Compound; System; Method; Remark; Share of the valence band maximum on layer 6 from the bottom [%]; Conduction band minimum relative to the vacuum above (at M) [eV]; Share of the conduction band minimum on layer 1 from the bottom [%]; Share of the conduction band minimum on layer 2 from the bottom [%]; Share of the conduction band minimum on layer 3 from the bottom [%]; Share of the conduction band minimum on layer 4 from the bottom [%]
6-layer stack of BN in Ab Bc Ab Bc Ca Bc stacking; registry given bottom first, anions in caps; HSE06 on r2SCAN+rVV10 geometries; not checked against measurements; 0.00; -0.994; 0.00; 4; 15; 28